{"formula": "adsorbate-free W(110)", "case": "surface W atom (bonded to H and 10 W, and to Si of the adsorbate; level with the adsorbate-free surface's top heavy atom; one of 2 alike) beside reacted SiH3Cl (split into SiH3 (on W) and Cl (on W)), areal coverage of 0.88 per square nanometer", "xc": "RPBE ΔSCF on r²SCAN+rVV10 geometries", "remark": "its lab check passed, but had no case like this; other products may be lower", "EB(W 4f7/2) (EF = 0, calibrated to one experimental line) [eV]": 31.07, "W 4f7/2 binding energy shift relative to the substrate peak [eV]": -0.32}